Computed values

Q: What does G0W0@ωB97X-D3(BJ)//ωB97X-D3(BJ) give for gaseous SbCl (name: antimony monochloride) (remark: not checked against measurements)?
A: The binding energy of occupied level 1 counted down from the HOMO, degenerate levels counted once is 8.7 eV, the binding energy of occupied level 2 counted down from the HOMO, degenerate levels counted once is 11.8 eV, the binding energy of occupied level 3 counted down from the HOMO, degenerate levels counted once is 11.9 eV, the binding energy of occupied level 4 counted down from the HOMO, degenerate levels counted once is 12.3 eV, the binding energy of occupied level 5 counted down from the HOMO, degenerate levels counted once is 12.6 eV and the binding energy of occupied level 6 counted down from the HOMO, degenerate levels counted once is 16.3 eV.

Q: What does r²SCAN with semicore states give for an In atom (bonded to 5 O at 2.07 to 2.23 Å) in a-In-Zn-O (cation ratio In:Zn = 2:1) (non-defective cell, melt-quench realization 7) (remark: such values missed their lab check, which had only other elements; a learned potential made the glass; the sign means little, as η is near 1)?
A: The ¹¹⁵In NMR quadrupolar coupling parameter C_Q is 265 MHz.

Task: estimate the DFT (r2SCAN) result for an Mo-site Co substitution at the coincidence interface joining tetragonal MoSi₂(110) to Si-terminated 3C-SiC(111) (Mo replaced by a solute atom 1.2 Å from the interface, coverage one solute per 0.71 nm², 4 and 9 surface cells matched, relative rotation 0.1°, SiC strained -2% and -2.3%) (remark: not checked against measurements; an idealized interface, with no sites tried inside the SiC).
Answer: energy of the segregated solute minus that of the solute on a substitutional site in bulk MoSi₂ -1.86 eV

Task: estimate the DD-r²SCAN result for a native oxygen interstitial in hexagonal La₂O₃ (space group P-3m1, no. 164) (total magnetization (μB): 1 for q = -1, 0 for q = -2) (remark: one charge is never the lowest (negative U)).
Answer: trap level Et − Ev (−/2−) 2.17 eV and trap depth Ec − Et (−/2−) 3.86 eV

Q: What does ωB97M-V//ωB97X-D3(BJ) give for gaseous Pd(OH)(dmap) (name: (1-dimethylamino-2-propoxo)(hydroxo)palladium) (remark: not checked against measurements; the ion is at best metastable)?
A: The adiabatic ionization energy (AIE) is 7.63 eV.

Task: estimate the HSE06 on r²SCAN geometries result for an O atom (bonded to 2 In and 1 Ga; 3.41 Å from the defect) at an O vacancy holding two H (charge +2; as one H on metal and a hydroxyl; the missing O was bonded to 2 Ga; nearest metals Ga at 1.8 Å, Ga at 2.0 Å, Ga at 2.7 Å, In at 3.3 Å and In at 3.5 Å) in a-In-Ga-O (cation ratio In:Ga = 1:2) (remark: such values missed their lab check; a learned potential made the glass).
Answer: nuclear quadrupole coupling constant C_Q of ¹⁷O 5.85 MHz

Q: What does hybrid DFT (HSE06) give for substitutional O at the C site near the interface between SiO₂ and the polar faces of 4H-SiC (0.1 Å into the amorphous SiO2 from interface 2, the C face, (000-1), of 4H-SiC against SiO2, at a site bonded to 4 Si, Fermi level at the VBM of 4H-SiC, against O2 molecules and graphite) (remark: one site in one model; not checked against measurements)?
A: The ΔHf (q = +2) is -3.85 eV, the ΔHf (q = +1) is -2.15 eV and the ΔHf (q = 0) is -0.32 eV.

Q: What does hybrid DFT (HSE06) give for zirconium incorporated on the boron sublattice in BN (space group F-43m, no. 216) (zero net charge, N↑ − N↓ = 1) (remark: from a small supercell, whose images affect the defect strongly)?
A: The interatomic separation r(Zr-N) for the 2 N atoms closest to Zr is 1.89 angstrom and the 3rd to 4th shortest Zr–N interatomic distance is 1.97 angstrom.

Task: estimate the r²SCAN+rVV10 result for w-AlN with 25% of the cation sites occupied by Mg and 25% by Hf (dopants filling adjacent c-planes in sequence) (zero stress, Al₂₄Mg₁₂Hf₁₂N₄₈ supercell, homogeneous polarization switching via the layered hexagonal phase).
Answer: average displacement of the anions with respect to the cations 1.243 angstrom and effective charge of an anion over its travel -2.88 e

Q: What does ωB97M-V//ωB97X-D3(BJ) give for the gas-phase ligand exchange Rh(C2H5)Cl2 + Zn(C2H5)2 → Rh(C2H5)2Cl + Zn(C2H5)Cl (remark: not checked against measurements; a ground state's spin is unsure)?
A: The ΔrH(298 K) is -137.7 kJ mol⁻¹, the ΔGr at 1 bar and 100 °C is -132.6 kJ mol⁻¹, the ΔGr at 1 bar and 200 °C is -131.3 kJ mol⁻¹, the ΔGr at 1 bar and 300 °C is -129.9 kJ mol⁻¹ and the ΔGr at 1 bar and 400 °C is -128.6 kJ mol⁻¹.

Task: estimate the DFT (r2SCAN) result for a Ga atom (bonded to 4 O; 3.28 Å from the defect) at an O vacancy holding one H (charge +1; as H on metal; the missing O was bonded to 2 Ga and 1 Zn; nearest metals Ga at 1.7 Å, Zn at 2.2 Å, Ga at 2.2 Å, Zn at 2.8 Å and Ga at 3.2 Å) in In-Ga-Zn oxide (amorphous, 2:3:1 metal atomic ratio) (remark: such values missed their lab check; a learned potential made the glass; includes a lasting rearrangement of the glass).
Answer: ⁷¹Ga quadrupole coupling C_Q (eQV_zz/h) 19.9 MHz and asymmetry parameter of the nuclear quadrupole interaction 0.79

Q: What does RPBE give for N grain boundary diffusion along the Σ9 (221)[1-10] symmetric tilt boundary in fcc Rh (remark: the same calculation in r2SCAN missed its lab check)?
A: The [1-10] diffusion activation energy, migration plus any defect formation is 0.62 eV, the [11-4] diffusion activation energy, migration plus any defect formation is 1.36 eV, the activation energy difference relative to bulk diffusion, along the easiest direction is -0.51 eV and the segregation-corrected activation energy difference, Qgb + E_seg − Q_bulk (easiest direction) is -1.45 eV.

Q: What does r²SCAN on r²SCAN+rVV10 geometries give for a surface O atom (bonded to 2 Hf, and to Si of the adsorbate; 1.3 Å below the adsorbate-free surface's top heavy atom) beside intact adsorbed SiMe2Cl2 on amorphous HfO2 with 6.7 OH per nm² (coverage 0.84 per nm²) (remark: one small patch, and a learned potential made the glass; at best metastable, as a reacted form is lower; a bond of the surface opens)?
A: The initial-state Bader charge of O (no core hole) is -1.50 e and the Bader charge on O in the core-hole state, including the charge of the hole is -0.89 e.

Task: estimate the DFT (r2SCAN) result for the complex formed by tungsten incorporated on the indium sublattice and a native oxygen interstitial in ZnGaInO₄ (space group P2/m, no. 10) (cation-ordered model, 6-fold O-coordinated In site, mean neighbour distance 2.19 Å, spin moment 0 μB at charge +3 and 1 μB at charge +2, higher-energy local minimum at charge +3) (remark: one charge is never the lowest (negative U); the carrier changes its orbital on the way; such barriers missed their lab check, and real ones can be far lower).
Answer: Eb,p (classical, CC diagram, q = +2 before capture) 0.46 eV

Q: What does PBEsol on r²SCAN+rVV10 geometries give for Mg-for-Hf substitution at the (100)-plane 180° ferroelectric domain wall in o-phase (Pca2_1) HfO₂ (tetragonal mode in phase across the wall, in-register polar layers, -2 charge state, defect position (0, 0, 0) in nonpolar parent cell units, one defect every 51 Å² of wall, non-crossing wall motion (O within its cation tetrahedron)) (remark: not checked against measurements; the fixed cell favours places midway through a step; depends on the cell's width; uncorrected for its images' field, which can attract the wall)?
A: The Eb (wall step through the defect, easier direction) is 0.298 eV, the activation energy for the domain wall to step through the defect (harder direction) is 0.302 eV, the overall energy barrier for the domain wall to pass the defect, easier direction is 0.347 eV and the overall energy barrier for the domain wall to pass the defect, harder direction is 0.350 eV.

Task: estimate the DFT (r2SCAN) result for a Zn atom (with a share of the trapped electrons; neighbours O at 1.97, 2.03 and 2.10 Å; nearest metal Zn at 2.56 Å; 1.56 Å from the defect) at an O vacancy (charge 0; the missing O was bonded to 4 Zn; nearest metals Zn at 1.6 Å, Zn at 1.7 Å, Zn at 1.8 Å, Zn at 2.5 Å and In at 3.0 Å) in amorphous In-Zn oxide (In:Zn = 1:5) (remark: such values missed their lab check; a learned potential made the glass; it may ionize in a larger cell).
Answer: ⁶⁷Zn C_Q 14.0 MHz and asymmetry parameter of the nuclear quadrupole interaction 0.64

Task: estimate the r²SCAN+rVV10 result for the band of the skeletal bend at C bonded to O, two Ru and W (mixed with the Ru-O stretch of O bonded to C and Ru; one mode per cell) at the reacting site after the step W(CO)5* → W(CO)4* + CO* (earlier: W(CO)6 dissociates at its bond to CO) on bare ruthenium (0001) substrate (1.0 nm² supercell) (remark: the product may have lower forms).
Answer: contrib. of named motion to band 27 %

Task: estimate the transition-state theory on HSE06-D3(BJ) on r²SCAN+rVV10 geometries result for one Se atom on free-standing monolayer h-BN with an O-substituted single B vacancy (its 3 rim atoms replaced by O) (remark: not checked against measurements; bonds of the sheet break open; the atom probably desorbs more easily than it passes; rough, by a factor of ten or more; no tunnelling).
Answer: log10 of the jump frequency in s⁻¹ from the landing site over the through-membrane barrier at 25 °C -50.1 and log10 of the jump frequency in s⁻¹ from the landing site over the through-membrane barrier at 400 °C -15.7

Task: estimate the harmonic transition-state theory on rev-vdW-DF2 result for the reaction Si2Cl6* → 2 SiCl3* on Si-terminated C54-TiSi2(111) precovered with 5.1 I per nm² (1.36 nm² cell) (remark: this method missed its lab check on clean surfaces' barriers; the surface itself rearranges; the barrier may be too low, as DFT didn't follow the whole path; may be too fast, as any rise to the separated fragments isn't counted).
Answer: log10 kf(200 °C) in s⁻¹ -9.5, log10 kf(300 °C) in s⁻¹ -5.5, log10 kf(400 °C) in s⁻¹ -2.8 and log10(reaction probability per collision from the gas) at 300 °C, site blocking by the layer ignored -18.6

Task: estimate the r²SCAN with a full core hole result for an O atom (neighbours Zn at 1.96 Å (which has 5 O), Zn at 1.99 Å (5 O), In at 2.11 Å (6 O), In at 2.25 Å (6 O)) in amorphous In-Ga-Zn oxide (In:Ga:Zn = 2:1:2) (defect-free, quenched sample 7, 1 eV broadening, energy scale calibrated to ZnO's measured peak) (remark: such values missed their lab check; a learned potential made the glass).
Answer: oxygen K-edge photoabsorption onset (defined by σ reaching 0.25 Mb) 531.91 eV, E_centroid (O K-edge XAS, 528–548 eV) 538.81 eV, oxygen K-edge absorption peak energy (1st of 4 peaks) 533.5 eV, energy of the 2nd of 4 peaks in the O K-edge XANES 536.7 eV, energy of the 3rd of 4 peaks in the O K-edge XAS spectrum 538.9 eV and X-ray absorption peak energy Ep (O K edge, 4th of 4 peaks) 546.0 eV

Task: estimate the DFT (PBEsol) result for the band of the C-C stretch of CH3 bonded to C (mixed with the rock of CH3 bonded to C; one mode per cell) at the reacting site before the step O-H* + O-Ru(EtCp)* → (O)2Ru* + EtCpH (earlier: Ru(EtCp)(dmpd) binds at O-H and loses dmpd as Hdmpd; dmpd = 2,4-dimethylpentadienyl) on amorphous SiO₂ with 4.1 OH/nm² (1.5 nm² supercell) (remark: such values missed their lab check in r2SCAN+rVV10; one small patch, and a learned potential made the glass).
Answer: ν̃_harm 962 cm-1

Task: estimate the r²SCAN+rVV10 result for the etch step (*Ge)2(*GeH)Ge(SH) + HF(g) + HF(g) → (*Ge)2(*GeH)GeF + HF(g) + H2S(g) (HF replacing SH, with a second HF as the proton's relay) on Ge(100)-(2×1), with one SH and one H on each dimer, and every SH on the same side of the row (at a site where one Ge atom starts bonded to S at 2.26, Ge at 2.45, Ge at 2.46, Ge at 2.50 Å, 1.28 nm² cell) (remark: this method missed its lab check on barriers).
Answer: reaction barrier with respect to the adsorbed reactant 0.92 eV and overall activation barrier including product desorption (maximum energy increase from any state to a subsequent one) 1.16 eV

Task: estimate the G0W0@ωB97X-D3(BJ)//ωB97X-D3(BJ) result for gaseous Hf(NMe2)2(OiPr) (name: bis(dimethylamido)(isopropoxo)hafnium) (remark: not checked against measurements).
Answer: binding energy of occupied level 19 counted down from the HOMO, degenerate levels counted once 22.6 eV, binding energy of occupied level 20 counted down from the HOMO, degenerate levels counted once 24.2 eV, binding energy of occupied level 21 counted down from the HOMO, degenerate levels counted once 26.9 eV, binding energy of occupied level 22 counted down from the HOMO, degenerate levels counted once 29.8 eV, binding energy of occupied level 23 counted down from the HOMO, degenerate levels counted once 39.0 eV and binding energy of occupied level 24 counted down from the HOMO, degenerate levels counted once 39.4 eV

Task: estimate the PBEsol on rescaled r²SCAN geometries result for the C-S pair (interstitial C and S on Mo's site) in Mo (space group Im-3m) (108-site supercell, 1.77 Å apart, sharing no host neighbours, C beside 5 Mo) (remark: not checked against measurements; the interaction reaches far, so further shells and periodic images may matter).
Answer: binding energy of the complex (positive if association is favoured) 0.971 eV

Q: What does rev-vdW-DF2 give for the reaction SiHF3* → SiHF2* + F* on Co/Si-terminated CoSi2(110) (remark: not checked against measurements)?
A: The ΔE of reaction with adsorbates at infinite separation is -0.40 eV.

Q: What does DFT (r2SCAN) give for an argon interstitial in IrO₂ (space group P4₂/mnm, no. 136) (lowest-energy site, Ar coordinated by 6 O and 6 Ir)?
A: The Ar LVM energy (lowest of 3 modes, fixed host) is 29 meV, the second-lowest of the three local vibrational mode energies of Ar (host atoms fixed) is 45 meV and the highest of the three localised-mode energies of argon (frozen host) is 54 meV.

Task: estimate the hybrid DFT (HSE06) result for the complex formed by aluminum incorporated on the silicon sublattice and titanium incorporated on the hafnium sublattice in HfSiO₄ (space group I4₁/amd, no. 141) (charge +1, spin 1, about C1 symmetry, nucleus: O with 1 Si at 1.62 Å and 2 Hf at 2.11 to 2.35 Å, 2.71 Å from the atom with the most spin).
Answer: ¹⁷O HFC principal value Aii (lowest in magnitude) 0.58 MHz, principal component of A(¹⁷O) with the second-largest magnitude 0.64 MHz, ¹⁷O principal hyperfine coupling constant (largest in magnitude) -11.8 MHz and core-polarisation term of the isotropic ¹⁷O HFCC 3.28 MHz

Task: estimate the r²SCAN+rVV10//rev-vdW-DF2 result for the splitting of surface-bound N₂H₄ into 2 surface-bound NH₂ fragments on iridium(211) with a pre-existing fluorine coverage of 12.8 atoms per nm² (1.09 nm² surface supercell) (remark: not checked against measurements; the layer rearranges into a higher form than its reference, and a lower one may exist).
Answer: ΔE of reaction with adsorbates at infinite separation -0.45 eV

Q: What does optB88-vdW//rev-vdW-DF2 give for the reaction Hf(CH3)(NH2)Cp2* → Hf(CH3)Cp2* + NH2* on Hf/N-terminated HfN(100) (remark: this method puts whole depositions too far uphill)?
A: The ΔE of reaction with adsorbates at infinite separation is 0.43 eV.

Task: estimate the HSE06 on r²SCAN geometries result for nickel interstitial at the P-core 30-degree Shockley partial in InP (space group F-43m, no. 216) (Burgers vector 1/6⟨112⟩, line along ⟨110⟩, glide plane (111), core structure: glide set, with its core atoms paired along the line, one defect per 16.7 Å of line) (remark: the same calculation in r2SCAN missed its lab check in Si).
Answer: binding energy to the dislocation in charge state 0 (positive = attractive) 0.73 eV

Q: What does transition-state theory on PBEsol with r²SCAN+rVV10's prefactor give for an isolated Cu atom on a single WS₂ layer (remark: the same calculation in r2SCAN+rVV10 missed its lab check on barriers)?
A: The adatom hop rate per path along the easy diffusion direction at 25 °C is 6.9e+07 s⁻¹, the adatom hop rate per path along the easy diffusion direction at 100 °C is 6.4e+08 s⁻¹, the adatom hop rate per path along the easy diffusion direction at 250 °C is 8.1e+09 s⁻¹ and the adatom hop rate per path along the easy diffusion direction at 400 °C is 3.3e+10 s⁻¹.

Q: What does optB88-vdW//rev-vdW-DF2 give for Ni(dmap) adsorbed on Al-terminated NiAl(100) (dmap: 1-dimethylamino-2-propoxide) (remark: the same calculation in rev-vdW-DF2 missed its lab check)?
A: The ΔE_form, energy zero set by solid Ni and CH₄, H₂O, NH₃ and H₂ gases is 1.20 eV.